Experimentally, MoN (phase not stated) has a work function of 5.33 eV (capacitor top electrode material). The (10-10) surface of NiAs-type MoN in P63/mmc (7.5 Å film) was studied in PBE, where its work function φ equals 4.0 eV.

orthorhombic ordered Hf<sub>0.5</sub>Zr<sub>0.5</sub>N (100) in Pmmn (4.7-Å-thick slab) was studied in PBEsol, where its work function φ equals 3.7 eV.

Within r2SCAN, L12 VIr<sub>3</sub> (111) (6.6-Å-thick slab) is found to have a work function φ of 5.3 eV.

Within PBE+D3(BJ), an isolated sheet of Janus PtSSe in P3m1 (3-layer stack) (remark: doubtful) is found to have a work function φ of 5.6 eV.

A 2D sheet of WMo2ReS8 in Pm (2 layers thick) was studied in LDA, where its work function φ equals 4.4 eV.

Within PBE, tetragonal intermetallic ScZrCu<sub>2</sub> (110) in P4/mmm (9.0-Å-thick slab) is found to have a work function φ of 3.6 eV.

Within PBEsol, the point defect P<sub>Se</sub> (site 4 of 7) in a sheet of ordered PtSe<sub>1.75</sub>Te<sub>0.25</sub> (1-in-14 replacement) is found to have a work function φ of 5.0 eV.

Within PW91, rhombohedral GeSb<sub>2</sub>Te<sub>4</sub> (10-11) in R-3m (7.3-Å-thick slab) is found to have a work function φ of 4.6 eV.